Crystal  Space group  System  Theory  Result
RuTiZr2N4  P21/m, No. 11  neutral Zr vacancy (site 2 of 2), 32-atom cell, chemical potentials of the pure elements  PBEsol  E_f 3.8 eV
AlAu2Ba6  Fmmm, No. 69  neutral interstitial Au, 27-atom supercell  HSE06  N(E) within ~0.4 eV of EF 0.718 states/eV per atom